{"formula": "isolated Rh atom dissolved interstitially in a-C:H (H atomic fraction 36%)", "case": "charge 0, mean over cells", "xc": "r2SCAN+rVV10 on r2SCAN geometries", "remark": "not checked against measurements; the glass is a bond-switching model", "migration barrier over 10 Å from the lowest-energy site [eV]": 2.53}
{"formula": "gas-phase oxidative addition Ru(acac)2(CO) + CH3CH2I → Ru(C2H5)(acac)2I(CO)", "case": "acac: acetylacetonate", "xc": "ωB97M-V//ωB97X-D3(BJ)", "remark": "this method missed its lab check on activation energies; part of the path wasn't followed, so the barrier may be higher; backside and radical paths weren't searched", "enthalpy barrier at 298 K with respect to the free reactants on the singlet potential energy surface [kJ mol⁻¹]": 85.9}
{"formula": "reaction Si3H8* → SiH3SiHSiH3* + H* on Si-terminated MnP-type RhSi(011) (axes b < a < c) precovered with 4.4 PF3 per nm²", "case": "1.58 nm² cell", "xc": "RPBE//rev-vdW-DF2", "remark": "the clean surface was searched harder than the layer; it binds differently on the clean surface", "difference in gas-referenced transition-state energy between the covered and clean surfaces (covered − clean) [eV]": 1.21}
{"formula": "alpha-Al2O3", "sg": "No. 167", "case": "Zn–H complex (Zn_{Al}–H_{i}), charge +1, spin 1/2, about C1 symmetry, nucleus: O with 3 Al at 1.87 to 1.90 Å and 1 Zn at 2.23 Å, 2.63 Å from the atom with the most spin", "xc": "DD-PBE0 on HSE06 geometries", "isotropic part of the ¹⁷O hyperfine tensor [MHz]": -7.11, "anisotropic ¹⁷O hyperfine coupling constant b (A∥ = a + 2b) [MHz]": -5.93, "¹⁷O quadrupole coupling constant [MHz]": 2.90, "Voronoi spin population of the atom [electrons]": 0.032}
{"formula": "initially bare 4H-SiC(11-20), after adsorbing 14.9 Cl per nm²", "case": "removal of one surface atom as CCl4(g), 1.07 nm² cell", "xc": "rev-vdW-DF2//r2SCAN+rVV10", "remark": "not checked against measurements; a rebuilt layer, which a real surface needn't reach; an upper bound", "E_rem, lowest value among the sites found, any ligands sourced from the surface [eV]": 6.30}
{"formula": "InAlP2", "sg": "No. 115", "case": "H-on-P substitution (HP)", "xc": "r2SCAN meta-GGA", "minimum H–Al interatomic distance in charge state -2 [Å]": 1.60, "off-center distance of the H dopant, charge state -2 [Å]": 1.09}
{"formula": "oxidation of the In–Sb bond in the InSb cluster model InCl2(H2O)-SbH2 by H2O2 in aqueous solution", "case": "3 further explicit waters, etchant at 1 mol/L, an alternative to the lowest path found, multistep oxidation", "xc": "LC-ωPBE-D3(BJ)/SMD//B3LYP-D4", "remark": "this method missed its lab check; the vibrations don't confirm a saddle; the metal has fewer neighbors than in many solids, so may react far more easily than its film; the metal may hold too few waters; ωB97M-V's barriers on metals are below measured ones", "free energy of activation ΔG_act (25 °C, max. rise from reactants or any prior minimum) [kJ mol⁻¹]": 137.4}
{"formula": "amorphous In-Ga-Zn oxide (In:Ga:Zn = 1:3:6)", "case": "O atom (bonded to 2 In and 1 Zn at 1.95 to 2.13 Å), defect-free, quenched sample 7", "xc": "HSE06 on r2SCAN geometries", "remark": "such values missed their lab check; a learned potential made the glass", "nuclear quadrupole coupling constant C_Q of ¹⁷O [MHz]": 2.65}
{"formula": "amorphous mixed oxide of indium, gallium and zinc in the atomic proportions 2:1:3", "case": "O atom (bonded to 2 In, 1 Ga and 1 Zn; 3.80 Å from the defect) at interstitial H (charge +1; as a hydroxyl; nearest metals In at 2.5 Å, In at 2.7 Å, In at 2.8 Å, Zn at 2.9 Å and Zn at 3.1 Å)", "xc": "LAK on r2SCAN geometries", "remark": "such values missed their lab check; a learned potential made the glass", "nuclear quadrupole coupling constant C_Q of ¹⁷O [MHz]": -1.43}
{"formula": "exchange reaction Ta(C2H5)F4(g) + Zn(C2H5)2(g) → Ta(C2H5)2F3(g) + Zn(C2H5)F(g)", "xc": "CCSD(T)//ωB97X-D3(BJ)", "remark": "not checked against measurements", "heat of reaction ΔH at 298 K [kJ mol⁻¹]": 65.4}
{"formula": "amorphous Ga-Zn oxide (Ga:Zn = 1:2)", "case": "Ga atom (bonded to 4 O; 3.01 Å from the defect) at interstitial H (charge +1; as a hydroxyl; nearest metals Ga at 2.5 Å, Zn at 2.5 Å, Zn at 2.8 Å, Ga at 3.0 Å and Zn at 3.3 Å)", "xc": "LAK on r2SCAN geometries", "remark": "such values missed their lab check; a learned potential made the glass; includes a lasting rearrangement of the glass", "⁷¹Ga QCC (C_Q) [MHz]": -8.2}
{"formula": "bilayer of GaSe-type Ga2SSe (S-Ga-Ga-Se from the bottom) on ZrS2 in AbC CbbC stacking", "case": "sites lettered from the bottom, anions in capitals, strained to a common lattice", "xc": "DFT-LDA", "remark": "not checked against measurements", "energy relative to AbC AccA stacking [meV per unit cell]": 62.10, "d_int (distance between the layers' facing atomic planes) [Å]": 3.487, "ΔV (top vacuum − bottom vacuum) [mV]": 447.7}